Simulation summary

1. a-In-Ga-O (cation ratio In:Ga = 3:1), O atom (neighbours In at 2.06 Å (which has 5 O), In at 2.14 Å (5 O), In at 2.14 Å (5 O)), defect-free, melt-quenched sample 8: HSE06 ΔSCF on r2SCAN geometries (remark: not checked against measurements; a learned potential made the glass) O 1s binding energy relative to the average for oxygen in the defect-free film -0.36 eV
2. amorphous phase of In-Ga-Zn-O with 3:1:1 cation stoichiometry, O atom (neighbours Ga at 1.82 Å (which has 4 O), In at 2.11 Å (6 O), In at 2.19 Å (5 O)), defect-free, melt-quenched sample 7: LAK ΔSCF on r2SCAN geometries (remark: not checked against measurements; a learned potential made the glass) O 1s binding energy relative to the average for oxygen in the defect-free film 0.63 eV
3. amorphous Ga-Zn oxide (Ga:Zn = 2:1), O atom (neighbours Ga at 1.83 Å (which has 4 O), Ga at 1.85 Å (4 O), Zn at 1.96 Å (4 O)), defect-free, quenched sample 8: HSE06 ΔSCF on r2SCAN geometries (remark: not checked against measurements; a learned potential made the glass) O 1s binding energy relative to the average for oxygen in the defect-free film 0.13 eV
4. rutile GeO$_2$, Pd$_{\mathrm{Ge}}$, charge 0, atom: O with 2 Ge at 1.86 to 1.89 Å and 1 Pd at 1.96 Å, 2.0 Å from the defect: HSE06 ΔSCF on r2SCAN geometries (remark: such values missed their lab check) O 1s binding energy shift with respect to the pristine bulk -0.16 eV